Calculated properties

intermetallic Ba2CdBi2 [Cmc2_1]; HSE06 hybrid DFT; computed band gap 0.44 eV
Co4ZrTaSi4 (cobalt zirconium tantalum silicide) [Cmmm], (001) in-plane biaxial strain of +0.8%; MS-B86bl; density of states within about 0.2 eV of the Fermi level 0.408 states/eV per atom; energy relative to the unstrained cell 2.286 meV/atom; mean in-plane stress, positive in tension 3.628 GPa